Computed values

| Crystal | Symmetry | System | Theory | Remark | Result |
|---|---|---|---|---|---|
| K2 O5 S2 | P2_1/m | substitutional H impurity at the O site (H_O) (site 1 of 3), 1 in 20 | hybrid DFT (HSE06) | - | calculated largest gap near EF 2.741 eV; calculated energy separation between the highest filled and lowest empty states 2.741 eV; net μ_spin per cell 1 μB; largest local spin magnetic moment μ_spin 0.168 μB |
| Hf2CN | I41/amd | P substituting for N, 1 in 8 | r2SCAN+D3(BJ) | doubtful: it includes the strain energy of another functional's geometry | ΔE_sub 3.29 eV |
| 1T-tantalum(IV) sulfide | - | substitutional Pt impurity at the Ta site (Pt_Ta), 1 in 9 | rVV10 | - | density of states within about 0.4 eV of the Fermi energy 0.482 states/eV per atom |
| La5B2N4O2 | P-1 | Cl substituting for O, 1 in 4 | r2SCAN+D3(BJ) | - | density of states within about 0.4 eV of the Fermi energy 0.258 states/eV per atom |